Within rev-vdW-DF2, N(CH3)3-covered Al-terminated Al3Ta(110) (1.4 nm² cell) (remark: not checked against measurements) is found to have a ΔE_ads per adsorbate (mean, 0.7 nm^-2, negative = exothermic) of -1.08 eV, a ΔE_ads per adsorbate (mean, 1.4 nm^-2, negative = exothermic) of -1.04 eV, a ΔE_ads per adsorbate (mean, 2.2 nm^-2, negative = exothermic) of -0.98 eV and a ΔE_ads per adsorbate (mean, 2.9 nm^-2, negative = exothermic) of -0.82 eV. Within DFT-r2SCAN, an O atom (bonded to 2 Ga and 1 Zn; 2.91 Å from the defect) at an O vacancy holding one H (charge -1; as H on metal; the missing O was bonded to 2 In and 1 Ga; nearest metals Ga at 1.7 Å, In at 1.9 Å, Ga at 3.3 Å, Zn at 3.6 Å and In at 3.7 Å) in amorphous InGaZnO4 of low density (4.75 g/cm³) (remark: such values missed their lab check; a learned potential made the glass; it may ionize in a larger cell; metals trap two of the electrons, and in HSE06 such forms are almost never as stable as charge +1; the sign means little, as η is near 1) is found to have a C_Q (e²qQ/h) of ¹⁷O of -4.73 MHz and an EFG tensor asymmetry of 0.95. the product complex of the gas-phase silylation Cu(P(CH3)3)(acac) + SiH4 → Cu(P(CH3)3)(SiH3) + Hacac (singlet; Hacac: acetylacetone (enol), acac: acetylacetonate) was studied in ωB97X-D3(BJ), where its separation of the hydrogen and oxygen atoms between which the reaction forms a bond equals 1.00 Å and its Mayer bond order of the H–O bond formed in the reaction equals 0.86. acac loss from adsorbed Zn(C2H5)(acac), giving Zn(C2H5)* + acac*, on Ir(111) (acac: acetylacetonate) was studied in harmonic transition-state theory on optB88-vdW//rev-vdW-DF2 (remark: the same calculation in rev-vdW-DF2 missed its lab check on barriers), where its decadic logarithm of the forward rate coefficient in s⁻¹ at 200 °C equals 10.1, its decadic logarithm of the forward rate coefficient in s⁻¹ at 300 °C equals 11.1, its decadic logarithm of the forward rate coefficient in s⁻¹ at 400 °C equals 11.7, its base-10 logarithm of the per-site reverse rate constant in s⁻¹ at 300 °C and unit coverages equals 11.1 and its log10 of the reaction probability per gas-surface collision at 300 °C equals 0.0. Within LAK + a wind-force scattering model, the jump of one host Zr atom into a neighboring Zr vacancy in Al3Zr in I4/mmm (4 Å jump with fractional vector 0, -1, 0, D023 structure) (remark: the same calculation in r2SCAN missed its lab check; may depend on the cell's size; the crystal distorts easily, so it may depend on the cell; another atom leaves its site on the way; its sign is often wrong in transition metals; the jump passes through an intermediate minimum) is found to have a wind effective valence times resistivity, K, with the current parallel to the atomic jump (negative sign for a wind force along the electron flow) of -315 μΩ-cm. Substitutional Mg solute on the In site at a coherent (111) twin boundary in cubic indium monophosphide in F-43m (a rotation twin, charge -1) was studied in r2SCAN (VASP), where its Bader charge of Mg at the site nearest the fault plane equals 1.6 e, its minimum Mg–P separation for the site nearest the fault plane equals 2.530 Å, its off-site shift Δr(Mg) at the site closest to the fault equals 0.01 Å, its magnesium Bader net charge away from the fault (bulk-like site) equals 1.6 e, its shortest nearest-neighbour distance d(Mg–P) at a site remote from the fault equals 2.526 Å and its distance of the Mg atom from its ideal site in the bulk-like region far from the fault equals 0.00 Å. the gas-phase dissociative electron attachment e⁻ + BEt2Cl → BEt2⁻ + Cl was studied in ωB97M-V//ωB97X-D3(BJ) (remark: not checked against measurements), where its thermochemical threshold at 0 K equals 5.17 eV. Within ωB97M-V/SMD//B3LYP-D4, the second intermediate in the aqueous cleavage of the Si-Ge bond of SiH(OH)2-GeH3 (a cluster model of SiGe) by F⁻ (3 further explicit waters, etchant at 1 mol/L, associative path; at this point: with the bond broken and a new group on the center) is found to have an IAO atomic charge at the Si centre of 1.73 e, an IAO partial charge of the leaving germanium atom of -0.36 e and a Wiberg bond order of the new Si–F bond of 0.60. The band of the antisymmetric Al-F stretch of F bonded to two Al (mixed with the skeletal bend at Al bonded to three F and three O; the higher in wavenumber of 2 such; one mode per cell) on fluorinated α-Al2O3(0001), with 15.3 bridging F per nm² (1.4 nm² cell) was studied in rev-vdW-DF2 (remark: such values missed their lab check in r2SCAN+rVV10), where its harmonic wavenumber equals 565 cm^-1. substitutional Al at the Si site 4.4 Å below the Co/Si-terminated CoSi(100) surface was studied in rev-vdW-DF2 (remark: this method missed its lab check on pure metals; the clean slab may be magnetic), where its substitution energy of Al for Si relative to bulk Al and bulk Si equals 0.04 eV. the first intermediate in the aqueous cleavage of the Si-Si bond of Si(OH)3-SiH3 (a cluster model of silicon) by water (helped by F⁻) (3 further explicit waters, etchant at 1 mol/L, associative path; at this point: adduct) was studied in ωB97M-V/SMD//B3LYP-D4, where its Si-Si Wiberg bond order (bond to the leaving group) equals 0.87, its IAO atomic charge at the Si centre equals 1.53 e and its IAO partial charge of the leaving silicon atom equals 0.25 e. the reaction Ti(HN(CH3)2)(N(CH3)2)2Cp(NH)* → Ti(N(CH3)2)2Cp(NH)* + HN(CH3)2* on N/Ti-terminated TiN(100) was studied in rev-vdW-DF2 (remark: this method missed its lab check; the barrier may be far too high, as the path may not begin at the reactant's lowest pose), where its activation energy from the adsorbed reactant equals 1.36 eV. Within rev-vdW-DF2, the elementary step *ZnCl → *Zn + *Cl on Ru(0001) (remark: this method missed its lab check; the top lies below the separated reactants or products) is found to have an activation energy from the adsorbed reactant of -0.01 eV. the reaction Al(CH3CH(CH2)CH3)3I* → Al(CH3CH(CH2)CH3)2I* + CH3CH(CH2)CH3* on Al-terminated θ-CuAl2(001) was studied in RPBE//rev-vdW-DF2 (remark: only an estimate, as no saddle converged), where its activation energy from the adsorbed reactant equals 0.20 eV. Within CCSD(T)//PBE0-D3(BJ), the gas-phase reaction TiCpCl3 → TiCpCl2 + Cl is found to have a DH_298 (bond dissociation enthalpy) of 354.3 kJ/mol. Within r2SCAN+rVV10, Mg-doped polar orthorhombic Hf0.5Zr0.5O2 (Pca2₁) with Mg on 3.12% of cation sites and charge-compensating vacancies on 1.56% of O sites ((001) film at +3% biaxial strain, one quasi-random Zr16Hf15MgO63 cell) is found to have a mass per unit volume of 7.666 g cm⁻³ and an effective polar phonon frequency ω_eff of 272 cm^-1. Within r2SCAN+rVV10, a full inhibitor layer of butylphosphonic acid (bound by BuPO3H2 → PC4H10O3* + ½ H2) on bare Mo(110) (1.54 nm² cell, 5.9 molecules per nm²) is found to have a maximum opening diameter after the weakest-bound molecule is lost of 0.2 Å, a fraction of surface area covered by the molecules' vdW spheres of 1, a D_max of the openings in the layer of 0.0 Å and a mean height of the topmost atoms of the molecules above the surface of 8.9 Å. A C atom (in C2H6N; bonded to 3 H and N; one of 2 alike) of the adsorbed product of the step SiMe3(NMe2) → SiMe3* + NMe2* on bare GaN(10-10) surface (coverage 1.01 per nm²) was studied in r2SCAN ΔSCF on r2SCAN+rVV10 geometries (remark: its lab check passed, but had no case like this; the product may have lower forms), where its EB(C 1s) (adsorbate-free surface E_vac = 0, calibrated to one experimental line) equals 289.88 eV. Within r2SCAN + transition-state theory with a kT/h prefactor, a Ga dangling bond (backed by two As and one O) near the interface of Al2O3 on Ga-terminated GaAs(001) (0.8 Å into the GaAs from interface 1, the upper cation-terminated (001) face of GaAs against Al2O3, total charge +1, reaction: Ga-H + H in a bond of the channel → bare Ga + H2) (remark: one path at one site in one model; the bonds that change differ from those named; the reactants have a lower arrangement; not checked against measurements) is found to have a log10 of the ZPE-corrected forward rate constant in s⁻¹ at 125 °C of 3.3 and a log10 of the ZPE-corrected forward rate constant in s⁻¹ at 400 °C of 7.4. gaseous SeOF3 (name: trifluorooxoselenium) was studied in ωB97X-D3(BJ), where its minimum Hirshfeld atomic spin population ρs(F) equals 0.03 and its maximum Hirshfeld Nα − Nβ on one F atom equals 0.23. amorphous In-Ga-Sn-Zn oxide (In:Ga:Sn:Zn = 2:1:1:2) was studied in DFT-HSE06 (remark: a learned potential made the glass; not checked against measurements; this method's gaps are too narrow, to judge by measurements on In-Ga-Zn oxides; larger cells give narrower gaps), where its calculated band gap counting localised tail states as part of the bands equals 2.27 eV. Within HSE06-D3(BJ)//r2SCAN+rVV10, the reaction Ga(hfac)* + 2 F* → Ga vacancy + GaF2(hfac)(g) at a top Ga atom (originally bonded to 5 F) on five-coordinate site of GaF3(01-12) (2.01 nm² cell) (remark: not checked against measurements) is found to have a desorption energy (E_des) of the etch product of 4.11 eV. Cr on the In site (Cr_In) in zinc-blende indium monoantimonide was studied in DD-RSH-CAM (remark: an unsure finite-size correction; spin-orbit coupling matters here, and is left out; may be too deep; less sure for a partly filled d or f shell; this method missed its lab check), where its E(0/1-) - E_VBM equals 0.17 eV and its E_CBM - E(0/1-) equals 0.26 eV. In the lab, InSb (zincblende, F-43m) shows a defect level above the valence band of 0.07 eV (for Cr, acceptor). tetragonal Ni2CaP2 in I4/mmm was studied in DFT-PBEsol (remark: not checked against measurements), where its combined area of the spin-up and spin-down Fermi surfaces equals 25.3 Å⁻², its average carrier speed at the Fermi level equals 5.42 ×10⁵ m/s and its DOS at EF equals 0.410 states/(eV atom).